Simulation summary

At the HSE06 level, cubic perovskite lithium barium fluoride shows a calculated band gap of 8.71 eV. Experimentally, it has a band gap of 9.8 eV.
According to r²SCAN, fluorite-type cobalt disilicide [Fm-3m] has a lowest Γ-point phonon frequency excluding acoustic modes (imaginary reported as negative) of 339.7 cm^-1, an electron-phonon interaction constant lambda of 0.386 and an electron mean free path at room temperature of 11.11 nm.
At the HSE06 level, antifluorite rubidium sulfide ((110) in-plane biaxial strain of +1.2%) shows a calculated smallest direct gap of 3.388 eV.
According to PET-OMAD-S (machine-learned potential), sudburyite (palladium antimonide) ((0001)-plane biaxial strain: +3%, cell clamped out of plane) has an elastic strain energy of 25.24 meV per atom and a ⟨σ_∥⟩ (tension positive) of 6.207 GPa.
According to GGA-PBEsol, GaScN2 [R-3m] ((0001) in-plane biaxial strain of +1%) has a lattice parameter a of 3.136 angstrom, a c of 14.68 angstrom, a D_calc of 5.684 g/cm^3, a nearest-neighbor distance averaged over all atoms of 2.174 angstrom, a min. N–1NN distance of 2.162 angstrom and a longest N bond length in the first coordination shell of 2.209 angstrom.
According to GGA-PBEsol, molybdenum phosphide [P-6m2] ((10-10) in-plane biaxial strain of +1.5%) has a c of 3.221 angstrom, a D_calc of 7.327 g/cm^3, a nearest-neighbor distance averaged over all atoms of 2.448 angstrom, a min. Mo–1NN distance of 2.448 angstrom, a longest Mo bond length in the first coordination shell of 2.460 angstrom and a perpendicular strain ε_⊥ along the (10-10) normal of -1.187 %. Experiment gives unstrained MoP (P-6m2) a density of 7.34 g/cm³. Experiment gives unstrained MoP (WC type, P-6m2) a = 3.23, c = 3.2 Å.
At the GGA-PBEsol level, NiCoMo2 [Pmmm] (remark: without LO-TO splitting) shows a highest Γ-point phonon frequency of 255 cm^-1.
At the r²SCAN level, Mo3Ag [P4/mmm] shows an elastic stiffness coefficient c33 of 248.4 GPa, an elastic stiffness coefficient c44 of 97.33 GPa, a Voigt-Reuss-Hill Poisson ratio ν_VRH of 0.335, a longitudinal acoustic velocity (polycrystalline average) of 5.189 km s⁻¹, a transverse acoustic velocity v_T in polycrystalline form of 2.587 km s⁻¹ and a Debye characteristic temperature from elastic data of 342.1 K.